| crystal | symmetry | system | functional | smallest-magnitude principal value of the ¹⁴N hyperfine tensor [MHz] | principal component of A(¹⁴N) with the second-largest magnitude [MHz] | largest-magnitude principal value of the ¹⁴N hyperfine tensor [MHz] | core spin-polarisation contribution to the ¹⁴N Fermi contact term [MHz] |
|---|---|---|---|---|---|---|---|
| beta-Si3N4 | P63/m | Ge on Si's site next to a vacancy of N, charge -2, spin 1/2, on the N site with 3 Si at a mean 1.74 Å, about Cs symmetry, nucleus: N with 3 Si at 1.71 to 1.78 Å, 3.78 Å from the atom with the most spin, mean of 2 alike | HSE | 12.3 | 12.4 | 16.8 | -1.15 |